compound; space group; system; functional; film thickness required to reach an optical density of 3 at 193 nm [nm]; film RI at 193 nm; k (film, λ = 193 nm)
B4 Fe1 W4; C2/m, No. 12; gap: HSE06; PBEsol, with independent particles; 43; 2.15; 2.44